Computed values

Within transition-state theory on optB88-vdW//r2SCAN+rVV10, bis(ethylcyclopentadienyl)ruthenium adsorbed on a full inhibitor layer of pyrrole (bound by pyrrole → C4H4N* + ½ H2; 3.9 per nm²) on pristine TiN(100) (1.78 nm² cell, gas at 10 Pa) (remark: not checked against measurements; the inhibitors move aside, over an unknown barrier; with estimated vibrations) is found to have a log10 of the equilibrium fractional coverage by the intact molecule, ignoring reactions (250 °C) of -7.8.